Calculated properties

| formula | space group | system | functional | frequency below which heat is carried (50%) [cm-1] | frequency below which heat is carried (90%) [cm-1] |
|---|---|---|---|---|---|
| PdFeZr2Sb2 | I-42d, No. 122 | 300 K | r²SCAN | 67 | 144 |